Mn5Si3-type Y₅Si₃; OFR2; near-Fermi-level density of states (DOS, window half-width ≈ 0.4 eV) 0.617 states/eV per atom
GaInLa₂ [#123], substitutional Sn impurity at the Ga site, sublattice concentration 1/8; r²SCAN; near-Fermi-level density of states (DOS, window half-width ≈ 0.4 eV) 0.594 states/eV per atom
CuPdSc₂ [#123], neutral Sc on the Cu site, calculated in a cell of 32 atoms; r2SCAN+SOC; near-Fermi-level density of states (DOS, window half-width ≈ 0.4 eV) 0.737 states/eV per atom
Al₆PtBa [#123], neutral Pt on the Al site (5-fold site), calculated in a cell of 32 atoms; MS1; near-Fermi-level density of states (DOS, window half-width ≈ 0.4 eV) 0.334 states/eV per atom
Nb₂SSe₃ [#187]; TPSS; near-Fermi-level density of states (DOS, window half-width ≈ 0.4 eV) 0.728 states/eV per atom
Pd₄La₂P₃ [#5]; r²SCAN; near-Fermi-level density of states (DOS, window half-width ≈ 0.4 eV) 0.233 states/eV per atom
Si₄Sn₃Ge [#215], neutral H at an interstitial site, calculated in a cell of 32 atoms; LAK; near-Fermi-level density of states (DOS, window half-width ≈ 0.4 eV) 0.117 states/eV per atom
ZrHf₃Mg₃ [#176], neutral Hf-site vacancy, calculated in a cell of 28 atoms; LDA; near-Fermi-level density of states (DOS, window half-width ≈ 0.4 eV) 0.908 states/eV per atom